DFT results

compound; symmetry; theory; share of polar phonons in the pure crystal's scattering of holes at 600 K [%]; ratio of the best axis's peak power factor with holes at 600 K by AMSET to the worst axis's at that doping; peak power factor with holes at 600 K by AMSET along the best axis [μW/(cm K²)]; conductivity with 10¹⁹ holes per cm³ at 600 K by AMSET [S/cm]; mobility with 10¹⁹ holes per cm³ at 600 K by AMSET [cm²/(V s)]
CdZnSb2; Pca21; AMSET without the carriers' screening of phonons (r²SCAN's bands fitted to HSE06's, with spin-orbit coupling); 95; 2.2; 46.7; 210; 131